Simulation summary

Calculations on orthorhombic CoSc2IrO8 (Cmmm) with r²SCAN+U yield a cobalt site moment of 2.78 μB and an iridium site moment of -0.66 μB.
With r²SCAN+rVV10, we obtain for tetragonal Cs2SnBrCl3 (I4mm) an electron DOS mass mde of 0.83 m0, a CB effective density of states at room temperature of 1.9e+19 cm⁻³, an energy distance from the lowest conduction band to the next of 0.00 eV, a valence-band hole effective mass of 0.22 m0, a hole density-of-states effective mass of 0.77 m0 and a VB effective density of states at room temperature of 1.7e+19 cm⁻³.
With r²SCAN+rVV10, we obtain for tetragonal ordered Ba0.25Sr0.75S (P4/mmm) an effective mass of holes in the a–b plane of 0.63 m0 and a mh* along c of 2.3 m0.
With r2SCAN, we obtain for Rb2Co2NpS4 (C2/m) a modulus of the cobalt nuclear quadrupole coupling e²Qq/h of 55.0 MHz and a highest Co NQR frequency of 11.8 MHz.